First-principles data

crystal  symmetry  case  theory  remark  result  experimental value
strontium oxide (SrO)  P6₃/mmc, No. 194  (101̄1) surface, 11.9 Å slab  DFT-HSE06  -  electron affinity χ 2.3 eV  SrO (Fm-3m): electron affinity = 1 eV
yttrium nickel germanide YNi₆Ge₆  P6/mmm, No. 191  -  DFT-PBEsol  -  calculated E_gap 0.0 eV  -
CaY2AlO  P4/mmm  neutral Y-on-Al antisite, 30-atom cell, from the pure elements  DFT-PBEsol  -  energy of formation 3.3 eV  -
intermetallic Hf₂RuRh  Fm3̄m, No. 225  -  DFT-r2SCAN  -  average volume per atom 17 Å³ per atom  -
intermetallic IrZn₈  -  (100) film, thickness ≈ 8 Å, indexed as {110} in the underlying cubic cell, Ag substituted for the outermost Zn  DFT-PBEsol  -  WF 4.3 eV  -
hafnium iridium aluminum silicide Hf₃IrAl₃Si₂  P6̄2m, No. 189  (101̄0) surface, 11.3 Å slab  optB88-vdW  doubtful: it includes the strain energy of another functional's geometry  surface energy γ 1.5 J m-2  -
dizirconium silicide (Zr₂Si)  I4/mcm, No. 140  point defect Pd_Si, sublattice concentration 1/8  r2SCAN+rVV10  -  mean density of states in a window of roughly ±0.4 eV centred on E_F 0.654 states/eV per atom  -
V₂Nb₃C₂N₃  P3m1, No. 156  point defect Zr_Nb (site 1 of 3), sublattice concentration 1/12  optB88-vdW  doubtful: it includes the strain energy of another functional's geometry  energy of substitution 0.3 eV  -